Calculated properties

With optB88-vdW//rev-vdW-DF2, we obtain for the reaction Ru(dmbd)(CO)3* + O* → Ru(CH3C(CH)C(CH2)CH3)(CO)3* + OH* on Ru(10-11) (dmbd: 2,3-dimethylbutadiene) (remark: the same calculation in rev-vdW-DF2 missed its lab check) an activation barrier from the separately adsorbed reactants of 1.62 eV.
Calculations on the reaction of adsorbed EtCp with adsorbed O to form cyclo[C(CH2CH2)CHCHCHCH]* and OH* on the Mo(110) surface with RPBE//rev-vdW-DF2 yield an activation barrier from the separately adsorbed reactants of 1.76 eV.